Simulation summary

Compound  Space group  System  Method  Remark  Result
baddeleyite-type TiO2  P21/c  Ga on Ti's site  r²SCAN with HSE06 band edges  -  unpaired electrons (charge +1) 0.00; unpaired electrons (charge 0) 1; unpaired electrons (charge -1) 0.00
Co0.75Al1.25O3  R-3c  random solid solution  r2SCAN meta-GGA  -  mixing energy 22.1 meV/atom; interaction parameter 0.236 eV per shared site; density 4.92 g/cm³; volume above Vegard's law 0.3 %
AgGaGeS4  I-4  V_Ag center  r²SCAN with HSE06 band edges  further charges may be stable  transition level above valence band (0/-1) 0.47 eV; transition level below conduction band (0/-1) 2.60 eV
ZnS (zinc sulfide)  P3m1  Zn_i center  r²SCAN with HSE06 band edges  further charges may be stable  zero phonon line (hole capture at charge +1) 2.27 eV; relaxation energy (hole capture at charge +1) 0.84 eV; emission peak if radiative (hole capture at charge +1) 1.44 eV; emission width at 300 K (hole capture at charge +1) 0.51 eV
AsBa3N(110) slab  C2/m  BaAs-terminated, with 2 Ba beneath, from the bulk band edges  r²SCAN+rVV10  -  ionization energy 2.92 eV
Cu2MgSSe3Si  Cm  V_Mg center  r²SCAN with HSE06 band edges  -  transition level above valence band (0/-1) 0.00 eV; transition level below conduction band (0/-1) 2.22 eV; transition level above valence band (-1/-2) 0.42 eV; transition level below conduction band (-1/-2) 1.80 eV
SrBiO3 (strontium bismuth oxide)  P21/c  C_O center, Wyckoff position 4e at (0.23, 0.69, 0.45), chemical potentials fixed by the host's decomposition products  r²SCAN with HSE06 band edges  -  formation energy with Fermi level at valence band top (charge +2) 6.50 eV
NiPS(100) slab  P213  PS-terminated, with 2 Ni beneath  r2SCAN meta-GGA  -  tensile surface stress averaged over directions 3.3 N/m
BaLa2PtO5 (barium lanthanum platinum oxide)  P4/mbm  V_La center  r²SCAN with HSE06 band edges  further charges may be stable  unpaired electrons (charge -2) 1; unpaired electrons (charge -3) 0.00
W3MoSe8  P-6m2  (0001) surface, ending in Se over W, Se, Se and Mo, from the bulk band edges  HSE06 hybrid DFT  -  ionization energy 5.21 eV
CFe2Si2Y2(100) slab  C2/m  Y-terminated, with C beneath  r2SCAN meta-GGA  -  work function 2.79 eV
Cd7ZnTe8 (cadmium zinc telluride)  F-43m  V_Te center, atomic position 16e: 0.38, 0.38, 0.38  HSE06 hybrid DFT  further charges may be stable  transition level above valence band (+2/0) 0.95 eV; transition level below conduction band (+2/0) 0.66 eV